{"formula": "CaV2O5", "sg": "Pmmn, #59", "case": "Fe_V, substituted fraction x = 1/8", "xc": "HSE", "remark": "not the ground state; doubtful: it includes the strain energy of another functional's geometry", "substitution energy E_sub [eV]": 3.92}
{"formula": "ordered Cd0.625Hg0.375Se0.5Te0.5", "sg": "Pm, #6", "case": "P_Te (site 1 of 4), substituted fraction x = 1/8", "xc": "HSE", "remark": "doubtful: it includes the strain energy of another functional's geometry", "substitution energy E_sub [eV]": 2.08}
{"formula": "AuCu7Sn8", "sg": "P2/m, #10", "case": "As_Sn (site 3 of 3), substituted fraction x = 1/16", "xc": "GGA-PBEsol", "substitution energy E_sub [eV]": 0.37}
{"formula": "RhBO3", "sg": "R-3c, #167", "case": "Ru_Rh, substituted fraction x = 1/8", "xc": "GGA-PBEsol", "substitution energy E_sub [eV]": 0.08}
{"formula": "Sc3In2AlN6", "sg": "P-3m1", "case": "C substituting for N (site 3 of 3), 1 in 18", "xc": "MACE-MPA-0+D3(BJ) (machine-learned potential)", "substitution energy E_sub [eV]": 3.03}
{"formula": "ZrIrSn", "sg": "P-62c, #190", "case": "Au_Ir (10-fold site), substituted fraction x = 1/12", "xc": "r2SCAN+rVV10", "substitution energy E_sub [eV]": 0.50}
{"formula": "SnS2", "sg": "Fd-3m, #227", "case": "Te_S, substituted fraction x = 1/32", "xc": "MACE-MPA-0 (machine-learned potential)", "substitution energy E_sub [eV]": 0.71}
{"formula": "YAg2Al2", "sg": "Cmme", "case": "In substituting for Al (5-fold site), 1 in 12", "xc": "OFR2", "remark": "doubtful: it includes the strain energy of another functional's geometry", "substitution energy E_sub [eV]": 0.30}
{"formula": "MgTiZn", "sg": "P4/nmm, #129", "case": "In_Mg, substituted fraction x = 1/8", "xc": "BEEF-vdW", "remark": "doubtful: it includes the strain energy of another functional's geometry", "substitution energy E_sub [eV]": 0.13}
{"formula": "ordered In0.125Ga0.25Al0.625P", "sg": "Pm, #6", "case": "Zn_Al (site 3 of 5), substituted fraction x = 1/10", "xc": "AM05", "remark": "doubtful: it includes the strain energy of another functional's geometry", "substitution energy E_sub [eV]": 1.36}
{"formula": "Mg6ZnAl", "sg": "P-6m2", "case": "Ge substituting for Al, 1 in 6", "xc": "LDA", "remark": "doubtful: it includes the strain energy of another functional's geometry", "substitution energy E_sub [eV]": -0.38}
{"formula": "EuPt4In", "sg": "F-43m, #216", "case": "K_Eu, substituted fraction x = 1/4", "xc": "r²SCAN", "substitution energy E_sub [eV]": 2.91}